Simulation summary

According to r2SCAN, LiCdSbF6 (space group P312) has a m_h* (ab plane) of 1.5 m₀ and a c-axis hole effective mass of 1.2 m₀. At the r2SCAN level, Rb₂Sn₂Ge₂O₇ (space group P3̄m1) shows a m_h* (ab plane) of 3.6 m₀ and a c-axis hole effective mass of 1.7 m₀.